Hf2SnS5Se, 2D form; SCAN; ionization potential 6.62 eV
GeSe, 2D form; HSE06 hybrid DFT; ionization potential 4.63 eV